vacuum-separated ZrO2 (011) slab containing 12 cation planes and constructed from the non-centrosymmetric orthorhombic structure (space group Pca2_1), polar axis c, bare
functional: r2SCAN+rVV10
remark: this method missed its lab check; it may have no barrier to the lower form; only metastable
change from the bulk in the spacing between cation layers 1 and 2 (counted from the polarization's positive face): -6.1 %
change from the bulk in the spacing between cation layers 2 and 3 (counted from the polarization's positive face): 10.6 %
change from the bulk in the spacing between cation layers 3 and 4 (counted from the polarization's positive face): -14.9 %
change from the bulk in the spacing between cation layers 4 and 5 (counted from the polarization's positive face): 8.1 %
change from the bulk in the spacing between cation layers 5 and 6 (counted from the polarization's positive face): -2.2 %
change from the bulk in the spacing between cation layers 6 and 7 (counted from the polarization's positive face): 2.9 %